Calculated properties

compound; symmetry; functional; volume [Å³/atom]
Pd3Ni3Nb2; P21/m; r²SCAN; 13.8
V2Gd2O2Se3; P3m1; r²SCAN; 18.3
La3RhO7; Cmcm; r²SCAN; 14.4
PbGe2O5; P21/c; HSE06; 17.9
Zr2YO5Cl; P21/c; r²SCAN; 13.9
In8V7O32N; Cmm2; r²SCAN; 13.2
Mg5N2Te2; Pbam; r2SCAN+rVV10; 17.9
Zn14Zr5Sr2Na; R3m; r2SCAN+rVV10; 20.2